First-principles data

compound  system  theory  remark  result
α-quartz SiO2(0001) with 9.7 geminal silanols per nm²  etch step (*O)2SiF(OH) + HF(g) + H2O(g) → (*O)SiF2(OH) + *OH + H2O(g) (HF breaking the Si-O back bond, with H2O as the proton's relay), 1.44 nm² cell  r²SCAN+rVV10  -  zero-point correction to the co-adsorption energy of both molecules before reaction 0.18 eV; zero-point correction to the reaction energy (from the separated reactants to the separated products) 0.10 eV
otherwise chlorine-covered silicon (001)-(2×1) surface  reaction Si4H10(g) → Si2H5* + Si2H5* (dissociative adsorption) at the two atoms of one dimer (bare Si and bare Si), A = 2.36 nm² per surface cell  transition-state theory on r²SCAN+rVV10  this method missed its lab check on barriers; a lower path may exist  log10 of the rate of crossing the barrier in s⁻¹ (from the gas at 1 Torr, per free site, 400 °C) 0.4; log10 of the rate of crossing the barrier in s⁻¹ (from the gas at 1 Torr, per free site, 600 °C) 0.3; log10 of the rate of crossing the barrier in s⁻¹ (from the gas at 1 Torr, per free site, 800 °C) 0.3; log10 of the rate of crossing the barrier in s⁻¹ (from the gas at 1 Torr, per free site, 1000 °C) 0.3; log10 of the rate constant of crossing the barrier in s⁻¹ (from the adsorbed state, 400 °C) 7.6; log10 of the rate constant of crossing the barrier in s⁻¹ (from the adsorbed state, 600 °C) 8.8